Simulation summary

| Formula | Symmetry | Case | Method | Remark | Ionization potential [eV] |
|---|---|---|---|---|---|
| YHOSe | P2_1/m | (100) facet, 10.3 Å film | HSE06 | - | 5.77 |
| Pb2SeTe | Pmmn | (100) surface, 13.3 Å film | HSE06 | - | 4.87 |
| YWN3 | Ama2 | (010) surface, 21.7 Å film | HSE12 | - | 5.70 |
| RaAgPoF | P4/nmm | (100) surface, 9.4 Å film | N12 | - | 3.27 |
| TaVMo2O11 | R3m | isolated sheet, 2 layers | TASK | doubtful | 9.29 |
| RhPoBr | - | neutral Rh vacancy in a sheet, 36-atom cell | HISS | - | 5.92 |
| HgSn3SbP | P21/m | (010) surface, 4.0 Å film | PBEsol | - | 4.40 |
| Y2NiF8 | C2/m | (110) surface, 11.0 Å film | PBEsol | - | 5.13 |